First-principles data

At the mBEEF level, the LaRhGa(100) surface (P4/nmm) (t_film = 4.3 Å) shows a work function of 3.4 eV.

At the PBEsol level, the Fe₃S(100) surface (I-4) (t_film = 8.9 Å) shows a work function of 4.5 eV.

At the PBEsol level, the Hf₂CSi(11-20) surface (P6₃/mmc) (t_film = 4.9 Å) shows a work function of 3.4 eV.

According to PBEsol, the (100) surface of BaIr2Sn2 (I4/mmm) (8.9 Å film) has a work function of 3.8 eV.

At the r2SCAN level, the ordered Ba₂Si₀.₅Ge₀.₅(11-20) surface (R-3m) (t_film = 8.3 Å) shows a work function of 2.4 eV.

According to r2SCAN, the RhCu₃Ga₃(0001) surface (P6₃/m) (t_film = 4.1 Å) has a work function of 4.5 eV.

At the r2SCAN-L level, the Sr₂CaGa₂Ge₂(010) surface (Immm) (t_film = 6.9 Å) shows a work function of 3.4 eV.

At the r2SCAN+SOC level, the Au₄Sn₂Bi₃(110) surface (C2/m) (t_film = 7.9 Å) shows a work function of 4.3 eV.

According to HSE12, the V₃Mo₂Rh(110) surface (P4/mmm) (t_film = 8.6 Å) (remark: doubtful: the k-mesh, or the interpolation on it, may be too coarse) has a work function of 4.5 eV.

At the HSE06 level, the hexagonal ZrO(10-10) surface (t_film = 16.7 Å) shows a work function of 3.7 eV.

At the LDA level, the O_{F} defect in a sheet of TiF (site fraction 1/18) (remark: doubtful) shows a work function of 4.9 eV.

According to r2SCAN+SOC, the YTaN₂(010) surface (Pnma) (t_film = 6.4 Å) has a work function of 3.4 eV.

At the PBEsol level, the Fe₂Al(110) surface (I4₁/amd) (t_film = 5.0 Å) shows a work function of 4.3 eV.

According to r2SCAN, a (0001) slab of Y₃Co₂ (thickness: approx. 12 Å) has a work function of 2.5 eV.

At the optB88-vdW level, the Hf₄ZrC₂N₃(110) surface (C2/m) (t_film = 9.1 Å) shows a work function of 4.2 eV.

At the rev-vdW-DF2 level, the La₂AsSe(001) surface (I4₁/amd) (t_film = 12.1 Å) (remark: doubtful) shows a work function of 2.9 eV.

According to r2SCAN+SOC, the rock-salt ZrN(110) surface (Fm-3m) (t_film = 9.7 Å) has a work function of 2.6 eV. In experiments on ZrN (Fm-3m), the work function is 3.9 eV.

At the r2SCAN level, the BaMn₂Bi₂(100) surface (I4/mmm) (t_film = 4.5 Å) (remark: not the ground state) shows a work function of 3.8 eV.

At the optB88-vdW level, the Co₂Sn₃(0001) surface (P6₃/mmc) (t_film = 12.6 Å) shows a work function of 4.2 eV.

At the PBEsol level, the Ti₃Pd₂(110) surface (P4/mmm) (t_film = 6.0 Å) shows a work function of 4.2 eV.

According to r2SCAN+rVV10, the V₂Mo₃Cr₄(10-10) surface (P-3m1) (t_film = 7.3 Å) has a work function of 4.2 eV.

At the PBEsol level, the UBiTe(100) surface (P4/nmm) (t_film = 4.3 Å) shows a work function of 4.3 eV.

According to HSE06, the La₂AlSi(010) surface (Pmc2₁) (t_film = 6.1 Å) has a work function of 3.2 eV.

At the HSE06 level, the (110) surface of FePtCu2 (P4mm) (3.8 Å film) shows a work function of 4.8 eV.

At the HSE06 level, the ScCoC₂(100) surface (P4/nmm) (t_film = 11.6 Å) shows a work function of 3.7 eV.

At the LDA level, the TaRh₂Al(110) surface (P4/mmm) (t_film = 8.1 Å) shows a work function of 4.6 eV.

At the r2SCAN level, the neutral Pt_{Se} defect (site 2 of 3) in a sheet of PtTa₂Se₆ (supercell of 27 atoms) (remark: doubtful) shows a work function of 4.8 eV.

At the r2SCAN level, the YSc₂N₃(100) surface (Pmmn) (t_film = 4.9 Å) shows a work function of 3.0 eV.

According to PBEsol, the SrCaSb(100) surface (I4/mmm) (t_film = 7.2 Å) has a work function of 2.9 eV.

At the r2SCAN level, the VNiGa(11-20) surface (P6₃/mmc) (t_film = 8.2 Å) shows a work function of 5.0 eV.

According to TM, the CaPd₄Bi₂(100) surface (P4₂/mnm) (t_film = 12.0 Å) has a work function of 3.6 eV.

At the LDA level, the HfTaNiSi₂(010) surface (C2/m) (t_film = 7.6 Å) shows a work function of 4.3 eV.